According to r2SCAN on r2SCAN+rVV10 geometries, an unsupported (100) nanosheet comprising 6 cationic layers of orthorhombic Pca21-ZrO₂ (polar axis c, 1×2 cell, bare, doped with 2 Lu for Zr and 1 O vacancy per 51 Å² cell, dopants in the second cation layer) (remark: not checked against measurements; the doped film is only metastable) has a solution energy of Lu taking up bixbyite Lu₂O₃ and giving off monoclinic ZrO₂ of 0.496 eV per Lu and a change in E_vac(dopant side) − E_vac(far side) due to doping of -0.34 eV.
At the PBEsol on r2SCAN+rVV10 geometries level, a free-standing HfO₂ slab (parent phase: monoclinic P21/c, orientation: (001), cation layers: 6) (2×1 cell, bare, doped with 2 Lu for Hf and 1 O vacancy per 53 Å² cell, dopants in the second cation layer) (remark: not checked against measurements; includes a move of the O vacancy to the surface) shows a solution energy of Lu taking up bixbyite Lu₂O₃ and giving off monoclinic HfO₂ of 0.270 eV per Lu and a change in E_vac(dopant side) − E_vac(far side) due to doping of -1.01 eV.